ordered AlAs0.25Sb0.75 (P3m1) by PBEsol -> elastic Debye temperature 294.6 K
SrHOCl (P6_3mc), Br at the Cl position (BrCl), 1 in 8 by HSE06 (remark: doubtful: it includes the strain energy of another functional's geometry) -> substitution energy 0.45 eV
KCrS2 (R3m), neutral O in an interstitial position (O_i), 28-atom cell by r²SCAN -> largest shift of a host atom 0.233 Å
ordered GeSe0.25Te0.75 (Pm) by r²SCAN -> lattice constant a 4.378 Å, lattice constant b 8.235 Å, lattice constant c 6.029 Å
LiMgBN2 (I-4m2), (100) surface plane, 11.3 Å film by revTPSS -> ionization potential 4.76 eV
full-Heusler MnCo2Ge, Fe at the Mn position (FeMn), 1 in 8 by PBEsol -> density of states within about 0.4 eV of the Fermi level 0.420 states/eV per atom, net spin moment of the cell 41 μB, largest spin moment on one atom 3.028 μB
Ba5Ca (Amm2), (010) surface plane, 6.4 Å film by LDA -> work function 1.03 eV
Nb2AlC MAX phase (P63/mmc) by AM05 -> density of states within about 0.4 eV of the Fermi level 0.361 states/eV per atom
La3SnO2 (I4/mmm), N substituting for O, 1 in 10 by PBEsol -> density of states within about 0.4 eV of the Fermi level 0.373 states/eV per atom
FrNa2P (Pmmn) by mBEEF -> volume 32.0 Å³ per atom
ordered Hf0.25Zr0.5Ti0.25O2 (C2/m), F at the O position (FO) (next to 1 Hf and 2 Zr), 1 in 24 by SevenNet-l3i5 (machine-learned potential) -> substitution energy -0.08 eV
AgInSn (P2/m) by LDA (remark: doubtful) -> density of states within about 0.2 eV of the Fermi level 0.425 states/eV per atom
BSe (R3m), sheet, 1 layer by r²SCAN -> ionization potential 5.89 eV
ScTaAu8 (P4/m) by BEEF-vdW -> density of states within about 0.4 eV of the Fermi level 0.426 states/eV per atom, energy of mixing from TaAu4 and ScAu4 in the I4/m structure -21.23 meV/atom
Ru2Co3NiAl6 (Pmmm), neutral C interstitial, 24-atom cell, from the pure elements by MACE-MPA-0 (machine-learned potential) -> defect formation energy 2.40 eV
BaRhCu2 (R3m) by r²SCAN+SOC (remark: doubtful: the average over energy may be far from the value at the Fermi level itself, and can even change the other way) -> density of states within about 0.4 eV of the Fermi level 0.531 states/eV per atom
MnFe2Ge (F-43m), (110) surface, 6.0 Å film by HSE06 (remark: doubtful) -> work function 4.60 eV
cinnabar-type HgO, As at the O position (AsO), 1 in 12 by r²SCAN+D3(BJ)-ATM -> net spin moment of the cell 1 μB, largest spin moment on one atom 0.338 μB
Rb3K2LiBi2 (R-3m) by MACE-MPA-0 (machine-learned potential) -> bulk modulus 12 GPa
CaNi4O8 (R-3m), Fe at the Ni position (FeNi) (site 1 of 2), 1 in 8 by r²SCAN -> lattice constant a 5.681 Å, lattice constant c 16.67 Å, mean distance from the doped site to its 6 nearest neighbours 1.996 Å, change in volume per atom 0.692 %
MnCo4Te6 (R-3) by PBEsol (remark: not the ground state) -> density of states within about 0.4 eV of the Fermi level 0.823 states/eV per atom, spin polarisation near the Fermi level -10.09 %, shear modulus (Hill average) 46.25 GPa, Young's modulus (Hill average) 120.5 GPa, elastic constant C11 167.4 GPa, elastic constant C12 71.76 GPa
LaZnAsN (P6_3mc), neutral N-on-As antisite defect (NAs), 32-atom cell, from the pure elements by r²SCAN+SOC (remark: doubtful: it includes the strain energy of another functional's geometry) -> defect formation energy 1.79 eV
Li2HfCl6, Se at the Cl position (SeCl) in a sheet, 1 in 24 by r²SCAN -> net spin moment of the cell 1 μB, largest spin moment on one atom 0.620 μB
HfPdGa (P-62c), In substituting for Pd (10-fold site), 1 in 12 by r²SCAN+rVV10 -> density of states within about 0.4 eV of the Fermi level 0.351 states/eV per atom